DFT results

- Be-doped polar orthorhombic HfO2 (Pca2₁) with Be on 3.12% of cation sites and charge-compensating vacancies on 1.56% of O sites, film orientation (001), biaxial strain -2%, alloy model: one Hf31BeO63 SQS, domain state: single, tensor axes: 1 = long axis, 3 = P direction from the fluorite reference: GGA-PBEsol (remark: not checked against measurements) C44 87 GPa, C55 91 GPa, C66 136 GPa
- CdTe (cadmium telluride) (space group No. 216), oxygen replacing tellurium at the intrinsic stacking fault on the (111) plane, net charge 0 e: r²SCAN (remark: not checked against measurements) E_seg at the site nearest the fault plane, negative for binding -0.001 eV, minimum segregation energy among sites near the fault, negative if attractive -0.006 eV, Δγ per 1% of sites (dilute random solution estimate) -0.3 mJ/m²
- the gas-phase dissociation Si(OH)(OtBu)⁺ → Si(OH)⁺ + OtBu: ωB97M-V//ωB97X-D3(BJ) (remark: not checked against measurements) 0 K dissociation energy 2.87 eV
- an O vacancy in amorphous Ga-Zn oxide (Ga:Zn = 1:1), mean over sites, Fermi level at the conduction band minimum, against ½O2: HSE (remark: a learned potential made the glass; not checked against measurements) energy of formation for charge state +2 4.62 eV, energy of formation for charge state 0 3.77 eV
- isolated neutral Li–Ni atom pair, lowest state found, head-on (180° c.m. scattering), c.m. energies: scalar-relativistic PBE0 (remark: not checked against measurements) internuclear separation at closest approach for E = 1000 eV 0.2612 Å, internuclear separation at closest approach for E = 3000 eV 0.1532 Å
- splitting of a free ReOCl molecule into neutral ReO and Cl fragments: CCSD(T)//ωB97X-D3(BJ) (remark: not checked against measurements; some of this molecule's thresholds have a large triples correction; a ground state's spin is unsure; lacks the spin-orbit correction) ΔE_diss(0 K) 4.54 eV
- interstitial O in a stack of amorphous Al2O3 between Mo(110) electrodes, 8.8 Å from the electrode's outer plane at interface 1, in the amorphous Al2O3, 8.9×10¹³ per cm²: LAK (remark: one site in one model; includes another atom's leaving its site; includes a wider rearrangement of the stack; a lone defect's would differ; only one void was searched; not checked against measurements) formation energy with the electron reservoir at the electrode Fermi level and O2 molecules as the atomic reservoir -3.98 eV
- amorphous In-Ga-Zn oxide (In:Ga:Zn = 10:1:1), O atom (bonded to 3 In; to 4 In without the defect; 2.26 Å from the defect) at an O vacancy (charge +2; the missing O was bonded to 3 In and 1 Zn; nearest metals Zn at 2.1 Å, In at 2.2 Å, In at 2.3 Å, In at 2.3 Å and Ga at 3.4 Å): r²SCAN (remark: not checked against measurements; a learned potential made the glass; without the cell's charged background, about 0.2 eV higher per unit of positive charge; with the core hole its sign may differ) initial-state chemical shift of the O 1s binding energy from its mean in the defect-free film 0.24 eV, defect-induced initial-state shift in the O 1s binding energy of the same atom 0.21 eV
- amorphous gallium-zinc oxide (1:2 Ga:Zn), O atom (bonded to 1 Ga and 3 Zn; 3.24 Å from the defect) at an O vacancy holding one H (charge +1; as H on metal; the missing O was bonded to 2 Ga and 1 Zn; nearest metals Ga at 1.7 Å, Zn at 2.9 Å, Ga at 3.0 Å, Zn at 3.4 Å and Zn at 3.4 Å): LAK on r2SCAN geometries (remark: such values missed their lab check; a learned potential made the glass) C_Q(¹⁷O) 2.97 MHz
- BCl3 adsorbed on Si0.5Ge0.5(100)-(2×1), with one Cl on each dimer atom, coverage 0.82 per nm², intact: HSE06-D3//r2SCAN+rVV10 (remark: not checked against measurements; one random arrangement of the alloy) binding energy to the surface (negative if bound) -0.31 eV
- decomposition of adsorbed CHNH to adsorbed CH and adsorbed NH on Al/Sc-terminated Al3Sc(111): rev-vdW-DF2 transition-state C–N bond length for the bond being broken 2.00 Å, rigid-slab imaginary frequency at the first-order saddle point, given as a positive number 481 cm-1, total net Bader charge of the adsorbed species in the TS geometry -2.56 e, zero-point vibrational energy correction to the forward reaction barrier -0.10 eV
- the gas-phase ligand exchange SiH(CH3)3 + AlH3 → SiH2(CH3)2 + AlH2(CH3): transition-state theory with Eckart tunneling on ωB97M-V//ωB97X-D3(BJ) (remark: not checked against measurements) log10 per-collision reaction probability (HPL, 100 °C) -15.9, log10 per-collision reaction probability (HPL, 200 °C) -13.5, log10 per-collision reaction probability (HPL, 300 °C) -11.9, log10 per-collision reaction probability (HPL, 400 °C) -10.8
- initially clean diamond(100)-(2×1) with symmetric dimers after adsorption of 19.8 H atoms per nm², simulation cell with a 1.01 nm² cross-section parallel to the surface: HSE06//r2SCAN+rVV10 (remark: a rebuilt layer, which a real surface needn't reach; r2SCAN+rVV10 missed its lab check on level shifts; r2SCAN+rVV10's magnetism here may be an artefact) vacuum potential energy step change from the unmodified surface, relative to the deep-slab potential -2.81 eV
- CHCHCCCHCH* → CHCHCCCH* + CH* on Si-terminated IrSi(011) (b < a < c): RPBE//rev-vdW-DF2 (remark: not checked against measurements) reaction energy at infinite separation of the adsorbed species 1.31 eV
- α-cristobalite SiO2(101) slab terminated by 4.9 single Si–OH groups per nm² of surface, etch step (*CH2)2(*O)SiF + HF(g) → (*CH2)2SiF2 + *OH (HF breaking the Si-O back bond; CH2 in place of two of the site's O neighbours), computational cell spanning 1.63 nm² in the surface plane: transition-state theory on rev-vdW-DF2//r2SCAN+rVV10 (remark: r2SCAN+rVV10 missed its lab check on barriers) log10 of the reaction rate per free site in s⁻¹ from the gas phase at 1 Torr and 250 °C -8.4, log10 of the reaction rate per free site in s⁻¹ from the gas phase at 1 Torr and 600 °C -4.0, log10 of the rate constant in s⁻¹ for reaction from the adsorbed state at 25 °C -16.4, log10 of the rate constant in s⁻¹ for reaction from the adsorbed state at 250 °C -4.2, log10 of the rate constant in s⁻¹ for reaction from the adsorbed state at 600 °C 2.3
- a-InGaZnO (In:Ga:Zn = 5:1:6), nearest metal to an H on metal at an O vacancy holding one H (charge -1; with two electrons trapped on metals): r2SCAN ΔSCF (remark: not checked against measurements; a learned potential made the glass; most sites may ionize in a larger cell; some sites include a lasting rearrangement of the glass; most sites are probably less stable than at charge +1) dispersion (1 s.d.) of zinc 2p core-level shifts among the 4 such sites occupied by zinc 0.17 eV
- bare Co(0001), O atom (in C5MoO5; bonded to C, and to Co of the surface; one of 2 alike) of reacted Mo(CO)6 (split into C5MoO5 (on Co) and CO (on Co)), coverage 1.19 per nm²: r2SCAN+rVV10 (remark: other products may be lower) bond length d(O-C) 1.21 Å, O–Co(surf) bond length 2.10 Å, vertical position with respect to the top non-H surface atom prior to adsorption 2.1 Å
- YNiIn intermetallic (space group No. 189), after r2SCAN structural relaxation: r2SCAN + Boltzmann transport with a constant mean free path (remark: this method missed its lab check; so anisotropic that a polycrystal's value can lie far from the mean) ordinary R_H (B ∥ a, B → 0, 295 K) 1.01 ×10⁻¹⁰ m³/C, normal Hall coefficient at 295 K in a weak magnetic field parallel to c (negative for n-type conduction) 5.11 ×10⁻¹⁰ m³/C, direction-averaged initial slope dρ_H/dB of the ordinary Hall resistivity at 295 K (negative if electron-like) 2.38 ×10⁻¹⁰ m³/C
- gas-phase reaction SiH2(NHtBu)2 → SiH(NHtBu)2 + H: ωB97M(2)//PBE0-D3(BJ) bond dissociation enthalpy at 298 K 394.7 kJ mol⁻¹
- bare AlN (10-10) substrate, surface Al atom (bonded to H and 3 N; 0.1 Å above the adsorbate-free surface's top heavy atom) beside reacted H2 (split into H (on N) and H (on Al)), at a coverage of 1.08/nm²: r2SCAN ΔSCF on r2SCAN+rVV10 geometries (remark: its lab check passed, but had no case like this; other products may be lower) Al 2p3/2 CLS relative to the substrate component -0.30 eV, Al 2p3/2 CLS in the initial-state approximation, relative to the substrate peak -0.47 eV, core-hole screening contribution to the Al 2p3/2 BE shift relative to the substrate signal 0.17 eV
- amorphous HfO2 with 6.7 OH per 100 Å² of surface, butyl(dimethylamino)dimethylsilane adsorbed, cell footprint 1.19 nm²: r2SCAN+rVV10 (remark: crowded by its periodic images; one patch of a glass that a learned potential made) shortest distance from the molecule's N to the surface's Hf 2.69 Å, Δd_max(Si–N)/d_0 upon adsorption 5 %, net Bader charge on the adsorbed molecule 0.02 e
- GaN (wurtzite), Zn content 12.5% and Sn content 12.5% of cation sites, fully relaxed, single Ga36Zn6Sn6N48 SQS: r2SCAN+rVV10 (remark: not checked against measurements) piezoelectrically stiffened longitudinal sound velocity along the c axis 7.57 km/s
- cleavage of the Si–O bond by HF in water for the Si(OSiH3)(OH)2-OSiH3 cluster model of SiO2, no further explicit waters, etchant at 1 mol/L, associative path: r2SCAN-D4/SMD//B3LYP-D4 (remark: this method missed its lab check; the change with temperature is unreliable) per-bond log10 TST rate (rate in s⁻¹) for 1 M etchant at T = 80 °C -2.0
- gas-phase dissociation Mo(vinyl)F5 → MoF5 + C2H3: B2GP-PLYP-D3(BJ)//ωB97X-D3(BJ) (remark: not checked against measurements) ΔE_diss(0 K) 1.48 eV